First-principles data

compound, symmetry, theory, ΔEf [eV per atom]
MoSb, P-6m2, DFT-PBEsol, 0.21